Simulation summary

Compound	Space group	System	Functional	Remark	Result
Al/Ru-terminated RuAl(110) with one outermost Al atom replaced by Ti	-	-	r2SCAN+rVV10 on rescaled rev-vdW-DF2 geometries	the same calculation in rev-vdW-DF2 missed its lab check on pure metals; the slab may have a lower magnetic state	substitution energy E_sub (Ti on the Al site, elemental solid reference states) -0.32 eV; seg. energy (ref. like site at depth 4.2 Å, negative favors this site) 0.35 eV
otherwise H-terminated Si(001)-(2×1) with nonrebonded SB steps	-	reaction SnH4(g) → SnH3* + H* (dissociative adsorption) at two neighbouring atoms of a step's edge (bare Si and bare Si), 4.73 nm² cell	r2SCAN+rVV10	-	formed Sn-Si bond length in the final state (FS) 2.60 Å; formed H-Si bond length in the final state (FS) 1.50 Å
α-quartz SiO2	P3221	Nb on Si's site, net spin 0 μB at charge +1 and 1 μB at charge 0	DFT-HSE06	the carrier changes its orbital on the way; from an extrapolated curve; such barriers missed their lab check, and real ones can be far lower	classical e⁻ capture barrier (CCD curve crossing, q_initial = +1) 0.46 eV
EtCOOH adsorbed on Ru(0001), with a quarter layer of O in hcp hollows (2×2)	-	coverage 0.99 per nm², intact	r2SCAN+rVV10	-	Bader charge on the adsorbate (net, positive for electron loss) 0.04 e; ΔΦ_ads -0.92 eV
a-InGaZnO₄ (low density, 5.24 g/cc)	-	O atom (neighbours Zn at 1.87 Å (which has 3 O), Zn at 1.98 Å (4 O), Zn at 2.08 Å (4 O), In at 2.20 Å (3 O); 2.55 Å from the defect) at an O vacancy (charge 0; the missing O was bonded to 3 In and 1 Zn; nearest metals In at 1.5 Å, In at 2.0 Å, Zn at 2.8 Å, In at 2.8 Å and In at 3.3 Å)	DFT-r2SCAN	such values missed their lab check; a learned potential made the glass	NQCC C_Q for ¹⁷O -2.24 MHz; electric-field-gradient (EFG) asymmetry η 0.79
pair of neutral La and Ir atoms in vacuum	-	lowest electronic state found, relative to the separate atoms	scalar-relativistic LDA	not checked against measurements	pair interaction energy at an interatomic distance of 0.4 Å 9032.6 eV; pair interaction energy at an interatomic distance of 0.45 Å 6291.9 eV; pair interaction energy at an interatomic distance of 0.5 Å 4531.5 eV; pair interaction energy at an interatomic distance of 0.6 Å 2491.5 eV; pair interaction energy at an interatomic distance of 0.7 Å 1419.8 eV; pair interaction energy at an interatomic distance of 0.8 Å 844.0 eV
aqueous cleavage of the Si-F bond of Si(OSiH3)(OH)2-F (a cluster model of fluorinated SiO2) by acid hydrolysis with H3O⁺	-	3 further explicit waters, etchant at 1 mol/L, associative path	ωB97M-V/SMD//B3LYP-D4	this method missed its lab check; probably too high, as the hydronium must stay beside the bond	ΔG‡(25 °C, largest rise from reactants or any earlier minimum) 101.4 kJ mol⁻¹; decadic logarithm of the Eyring–Polanyi rate per bond in s⁻¹ at 25 °C with etchant at 1 mol dm⁻³ -5.0; base-10 logarithm of the second-order rate constant per bond in L/(mol·s) from the Eyring equation at 25 °C and infinite dilution -5.0
a-In–Ga–Zn–O with cation ratio In:Ga:Zn = 1:3:2	-	H atom (of a hydroxyl; nearest O at 0.972 and 2.07 Å; its O has Zn at 2.02 Å (which has 4 O), Ga at 2.14 Å (6 O), In at 2.28 Å (5 O)) at interstitial H (charge +1; as a hydroxyl; nearest metals Zn at 2.4 Å, Zn at 2.5 Å, Ga at 2.6 Å, Zn at 2.7 Å and In at 2.7 Å)	DFT-r2SCAN	such values missed their lab check, which had only other elements; a learned potential made the glass	quadrupolar coupling C_Q(²H) 0.276 MHz; electric-field-gradient (EFG) asymmetry η 0.06